Simulation summary

| formula | space group | system | functional | calculated largest energy gap near the Fermi level [eV] | calculated energy gap between occupied and unoccupied states [eV] | lab value |
|---|---|---|---|---|---|---|
| α-quartz germanium dioxide | - | Fe replacing Ge, 1 out of 9 | mBEEF | 1.142 | 1.142 | undoped GeO2 (hexagonal, quartz type, P3121): band gap 6.6 eV |
| LuTaO4 | P2/c | Rh substituting for Lu, 1 in 4 | rev-vdW-DF2 | 1.635 | 1.635 | - |
| Mo3S5Te | - | P substituting for S (site 3 of 5) in a sheet, 1 in 15 | r2SCAN meta-GGA | 1.104 | 0.247 | - |
| Ba2LaNbO6 | C2/m, No. 12 | Sr replacing Ba, 1 out of 6 | rSCAN | 3.569 | 3.569 | - |